Calculated properties

Q: What does HSE06 hybrid DFT give for the (11-20) surface of Ge9C (space group R3m) (3.9 Å film)?
A: The computed minimum direct band gap is 1.142 eV.

Q: What does HSE06 hybrid DFT give for BaSrSnO₄ (space group Cmcm)?
A: The mass per unit volume is 6.195 g/cm3, the mean distance to the closest neighbouring atom is 2.188 Å, the a is 5.809 Å, the b is 12.95 Å, the cell parameter along the c axis is 5.813 Å and the average distance from Ba to its 9 nearest neighbors is 2.825 Å.

Task: estimate the DFT (PBEsol) result for Pd2Te2SeS (space group P21).
Answer: volume per atom 22.2 Å³ per atom

Task: estimate the r2SCAN meta-GGA result for a (100)-oriented BeZn₄S₅ surface (space group I4̄m2) (5.6 Å thin film).
Answer: computed band gap 2.47 eV

Q: What does DFT (PBEsol) give for a (001)-oriented film of RhSb (~10 Å thick, outermost Sb replaced by Ge) (remark: doubtful)?
A: The DOS near E_F (about ±0.2 eV) is 0.505 states/eV per atom.

Q: What does DFT (PBEsol) give for a neutral Pt vacancy defect (8-fold site) in Ca₂TaPt₃Ge₄ (space group P4̄m2) (30-atom host supercell)?
A: The DOS near E_F (about ±0.4 eV) is 0.449 states/eV per atom.

Task: estimate the TM result for a (100)-oriented CaO₂ surface (space group Pna2₁) (3.5 Å thin film).
Answer: VBM depth below vacuum 5.19 eV

Task: estimate the HSE06 hybrid DFT result for Zr₂Ti₄MoN₇ (space group C2/m) (remark: doubtful: it includes the strain energy of another functional's geometry).
Answer: enthalpy of formation -1.56 eV atom⁻¹

Q: What does WC give for a (100)-oriented AgGa₂AsSe₂ surface (space group I4̄m2) (8.0 Å thin film)?
A: The vacuum work function is 4.50 eV.

Q: What does PET-OMat-S (machine-learned potential) give for Br replacing Se in TaW₃S₆Se₂ (space group Pmm2) (substitution level 1/4) (remark: doubtful: it includes the strain energy of another functional's geometry)?
A: The substitutional energy is 0.09 eV.

Task: estimate the DFT (PBEsol) result for LaPtSi₂ (space group Cmcm).
Answer: Debye temperature derived from elastic moduli 340.7 K

Task: estimate the SCAN result for a neutral Al-on-Hf antisite in Hf2Cr3Al (space group R-3m) (24-atom cell, from the pure elements) (remark: doubtful: it includes the strain energy of another functional's geometry).
Answer: E_f 0.41 eV

Q: What does TASK give for BaAlGaSe₄ (space group Ama2)?
A: The electron effective mass is 0.54 m_0.

Task: estimate the HSE06 hybrid DFT result for a (100)-oriented Ta₂NbMo₅ surface (space group I4/mmm) (11.2 Å thin film).
Answer: DOS near E_F (about ±0.2 eV) 0.600 states/eV per atom

Task: estimate the r2SCAN+rVV10 result for the (110) surface of Ta5Ru (space group C2/m) (9.2 Å film).
Answer: DOS near E_F (about ±0.2 eV) 0.782 states/eV per atom

Q: What does r2SCAN meta-GGA give for Nb replacing Mo (next to 1 Mo and 7 Ta) in Ta₄Mo₃ (space group R3m) (substitution level 1/12)?
A: The DOS near E_F (about ±0.4 eV) is 0.860 states/eV per atom.

Task: estimate the r2SCAN meta-GGA result for Ca replacing Y in YNbNi₂Sn₂ (space group R3m) (substitution level 1/4).
Answer: substitutional energy 1.21 eV

Q: What does TM give for OsRuRh₈ (space group P2/m)?
A: The DOS near E_F (about ±0.4 eV) is 1.204 states/eV per atom.

Q: What does r2SCAN meta-GGA give for Zn replacing Mo in scheelite-type SrMoO₄ (substitution level 1/8)?
A: The net spin magnetic moment per cell is 4 Bohr magnetons and the maximum spin magnetic moment on a single atom is 0.814 Bohr magnetons.

Task: estimate the DFT (PBEsol) result for Sb replacing Al in 211 MAX phase V₂AlC (substitution level 1/8).
Answer: DOS near E_F (about ±0.4 eV) 0.570 states/eV per atom

Q: What does DFT (PBEsol) give for the (110) surface of NiWO4 (space group P2/c) (3.5 Å film) (remark: not the ground state)?
A: The electron affinity (EA) is 6.34 eV.

Q: What does TPSS give for a (112̄0)-oriented ordered Ga₀.₄Al₀.₆P surface (space group R3m) (7.7 Å thin film)?
A: The VBM depth below vacuum is 5.63 eV.

Q: What does BEEF-vdW give for Nb replacing W in Ba₂La₂ZnW₂O₁₂ (space group R3̄) (substitution level 1/4)?
A: The net spin magnetic moment per cell is 1.001 Bohr magnetons and the maximum spin magnetic moment on a single atom is 0.142 Bohr magnetons.

Q: What does DFT (PBEsol) give for neutral C in an interstitial position in Ba₂Au₃Zn₄Sn (space group P4̄m2) (30-atom supercell, elemental reference states) (remark: doubtful: it relaxed to a cell whose proportions differ from the given one's by over 8%)?
A: The E_f is 2.69 eV.

Q: What does HISS+SOC give for a (100)-oriented ordered In₀.₂Al₀.₈Sb surface (space group I4̄) (9.8 Å thin film)?
A: The VBM depth below vacuum is 5.06 eV.

Task: estimate the rev-vdW-DF2 result for HfNb₂WC₃ (space group R3m).
Answer: DOS near E_F (about ±0.4 eV) 0.367 states/eV per atom

Task: estimate the SOGGA result for Ge replacing S in orthorhombic AgCNS (substitution level 1/8).
Answer: substitutional energy 1.97 eV

Task: estimate the rVV10 result for an ultrathin sheet of AsSe₂ (space group C2/m) (thickness of 3 layers).
Answer: electron effective mass 0.20 m_0

Q: What does DFT (PBEsol) give for a neutral Zn vacancy defect (site 2 of 4) in ordered Hg₀.₅Zn₀.₅Se₀.₂₅Te₀.₇₅ (space group Pm) (32-atom supercell, elemental reference states)?
A: The E_f is 1.81 eV.

Task: estimate the r2SCAN+SOC result for a (101)-oriented WRh₃Al₂ surface (space group P4/mmm) (11.0 Å thin film).
Answer: DOS near E_F (about ±0.2 eV) 0.436 states/eV per atom

Task: estimate the r2SCAN meta-GGA result for a (110)-oriented Y₅PdIn₄ surface (space group P4/mmm) (9.9 Å thin film).
Answer: vacuum work function 3.43 eV

Task: estimate the HISS result for the (11-20) surface of LaZrNi2Ge2 (space group P-3m1) (6.3 Å film).
Answer: computed band gap 0.00 eV